Computed values

Q: What does LAK ΔSCF on r²SCAN geometries give for the nearest metal to an H on metal at interstitial H (charge -1) in amorphous ternary oxide containing indium and gallium in a mole ratio of 1 to 2 (remark: not checked against measurements; a learned potential made the glass; without the cell's charged background, about 0.2 eV higher per unit of positive charge; some sites include a lasting rearrangement of the glass; most sites probably have a lower form)?
A: The core-level Ga 2p binding-energy shift (relative to its element's mean in the defect-free film, mean over 4 sites where that is Ga) is -0.40 eV, the core-level Ga 2p binding-energy shift (relative to its element's mean in the defect-free film, lowest of 4 sites where that is Ga) is -0.65 eV, the core-level Ga 2p binding-energy shift (relative to its element's mean in the defect-free film, highest of 4 sites where that is Ga) is 0.01 eV, the core-level In 3d binding-energy shift (relative to its element's mean in the defect-free film, mean over 4 sites where that is In) is -0.21 eV, the core-level In 3d binding-energy shift (relative to its element's mean in the defect-free film, lowest of 4 sites where that is In) is -0.75 eV and the core-level In 3d binding-energy shift (relative to its element's mean in the defect-free film, highest of 4 sites where that is In) is 0.31 eV.

Q: What does harmonic transition-state theory on rev-vdW-DF2 give for Ru(CO)₄(a) → Ru(CO)₃(a) + CO(a) on the ruthenium (0001) surface (remark: this method missed its lab check on barriers; it probably has a faster way to split; an earlier saddle may be higher)?
A: The log10 of the forward rate constant in s⁻¹ (200 °C) is 11.0, the log10 of the forward rate constant in s⁻¹ (300 °C) is 11.5, the log10 of the forward rate constant in s⁻¹ (400 °C) is 11.9, the log10 of the backward rate constant in s⁻¹ (300 °C, per site at unit coverages) is 6.6 and the log10 of the reaction probability per collision from the gas (300 °C) is 0.0.

Q: What does r²SCAN+rVV10 with PBEsol's Born charges and ε∞ give for an anatase cell of 16 TiO₂ units with Be occupying 1 of the Ti sites and 1 of the interstitial sites (lowest arrangement found, stress-free, space group P1, the ideal anatase cell's axes a ≤ b, single domain at 0 K and fixed strain) (remark: this method missed its lab check; the cell is polar, so this may be a frozen ferroelectric's response)?
A: The permittivity between fields of ±1 MV/cm (along b) is 53.5, the polarization induced by 1 MV/cm (along b, in the stiffer sense) is 4.57 μC/cm², the energy density stored at 1 MV/cm (along b, in the stiffer sense) is 2.27 J/cm³, the polarization induced by 1 MV/cm (along b, in the softer sense) is 4.73 μC/cm² and the energy density stored at 1 MV/cm (along b, in the softer sense) is 2.37 J/cm³.

Q: What does DFT-PBEsol give for o-HfO₂ (Pca2₁, polar) with 1.56% of O sites vacant and uncompensated ((111) film at +2% biaxial strain, Hf32O63 cell, single domain, axis 1 the long one and 3 along the polarization as counted from fluorite) (remark: not checked against measurements)?
A: The elastic constant C11 is 321 GPa, the elastic constant C22 is 373 GPa, the elastic constant C33 is 364 GPa, the elastic constant C23 is 114 GPa, the elastic constant C13 is 88 GPa and the elastic constant C12 is 117 GPa.

Task: estimate the DFT-HSE06 result for polar orthorhombic (Pca21) ZrO₂ with Sc on 12.5% of the cation sites and F on 6.25% of the anion sites (stress-free, one quasi-random Zr28Sc4O60F4 cell).
Answer: mean static permittivity (at fixed strain) 23.1, static permittivity along the long axis a (at fixed strain) 20.0, static permittivity along b (at fixed strain) 24.0 and static permittivity along the polar axis c (at fixed strain) 25.2

Task: estimate the r²SCAN+rVV10 result for a shorted capacitor of wurtzite AlN (0001) between Hf-ended HfN(111) electrodes (8 cation planes thick, rock-salt HfN strained to fit the film, abrupt single-domain model, at the interface that the polarization points away from) (remark: not checked against measurements).
Answer: areal density of contacts from the film's N to the electrode's Hf 36.0 per nm², shortest length of contacts from the film's N to the electrode's Hf 2.47 Å, mean length of contacts from the film's N to the electrode's Hf 2.47 Å, areal density of contacts from the film's Al to the electrode's Hf 36.0 per nm², shortest length of contacts from the film's Al to the electrode's Hf 2.95 Å and mean length of contacts from the film's Al to the electrode's Hf 2.95 Å

Q: What does B3LYP-D4/C-PCM give for the intermediate in the aqueous cleavage of the Zn-O bond of Zn(OH)(H2O)2-OZn(OH)(H2O)2 (a cluster model of an oxide of In, Ga, Zn or Sn, such as IGZO or ITO) by HF (3 further explicit waters, etchant at 1 mol/L, a path on which the metal first binds the new group; at this point: with the bond whole and a new group other than water on the metal)?
A: The Zn-O distance (bond to the leaving group) is 1.999 Å, the Zn-F distance (new bond) is 1.900 Å and the angle between the new bond and the bond to the leaving group is 114 degrees.

Task: estimate the PBE0-D3(BJ) result for the gas-phase reaction SiH2(NEt2)2 + H2O → SiH2(NEt2)(OH) + HNEt2 (remark: not checked against measurements).
Answer: reaction enthalpy at 298 K -37.1 kJ/mol and reaction entropy at 298 K and 1 bar 35 J/(mol K)

Q: What does r²SCAN+rVV10 give for the reaction GaCl(g) → GaCl* (adsorption of a growth species) on hydrogen-terminated (001) surface of InP with 2×2 periodicity (one H on each dimer, 1.39 nm² cell)?
A: The change in the cell's outward dipole (with the molecule adsorbed, from the slab before adsorption) is -0.02 e Å.

Q: What does DFT-r2SCAN give for a Zn atom (bonded to 4 O; 3.26 Å from the defect) at an O vacancy (charge +2; the missing O was bonded to 2 In and 2 Zn; nearest metals In at 2.0 Å, Zn at 2.4 Å, In at 2.5 Å, Zn at 3.2 Å and Zn at 3.3 Å) in amorphous In-Ga-Zn-O (In:Ga:Zn = 1:1:2) (remark: such values missed their lab check; a learned potential made the glass; includes a lasting rearrangement of the glass)?
A: The quadrupole coupling C_Q of ⁶⁷Zn is -26.4 MHz and the field-gradient asymmetry η is 0.67.

Q: What does r²SCAN+rVV10 give for a shorted FeCAP made of (001)-oriented Pca21 Hf₀.₅Zr₀.₅O₂ and Mo(110) electrodes (8 cation planes thick, ordered alloy, bcc Mo strained to fit the film, abrupt single-domain model, polarization counted from cubic fluorite, with 1/2 O removed and 1/2 N added for each outermost cation at its top interface, polarized toward the top interface) (remark: not checked against measurements; includes any change in the interface's reconstruction)?
A: The energy change from the stoichiometric interface (relative to O2 and N2 at 0 K, uncorrected) is 2.03 eV per O replaced.

Q: What does DFT-r2SCAN give for monoclinic (P21/c) ZrO2 with Ce on 12.5% of the cation sites, with the dopants filling adjacent cation planes in turn, normal to the polar phase's c axis (stress-free, Zr28Ce4O64 cell) (remark: not checked against measurements)?
A: The energy relative to the polar Pca21 phase is -23.9 meV per formula unit.